{"compound": "Ru5Al6", "space_group": "C2/m", "system": "neutral missing Al atom (v_Al) (6-fold site), 33-atom cell, Al-rich", "method": "r2SCAN", "E_form [eV]": 4.11}
{"compound": "K2NaI3", "space_group": "Immm", "system": "neutral missing K atom (v_K), 30-atom cell, from the pure elements", "method": "TM", "remark": "doubtful: it includes the strain energy of another functional's geometry", "E_form [eV]": 4.31}
{"compound": "K3NiO2", "space_group": "P42/mnm", "system": "neutral missing K atom (v_K) (12-fold site), 24-atom cell, from the pure elements", "method": "r2SCAN+rVV10", "remark": "doubtful: it includes the strain energy of another functional's geometry", "E_form [eV]": 0.74}
{"compound": "Ta2BP", "space_group": "P63/mmc", "system": "neutral missing Ta atom (v_Ta), 32-atom cell, from the pure elements", "method": "r2SCAN-L", "remark": "doubtful: it includes the strain energy of another functional's geometry", "E_form [eV]": 5.32}